First-principles data

When an O atom (bonded to 2 In and 1 Ga at 1.85 to 2.06 Å) in amorphous mixed oxide of indium, gallium and zinc in the atomic proportions 3:1:2 (defect-free, quenched sample 5) is calculated with r2SCAN with semicore states (remark: such values missed their lab check; a learned potential made the glass), the electric quadrupole coupling constant C_Q of the O-17 nucleus is 5.90 MHz.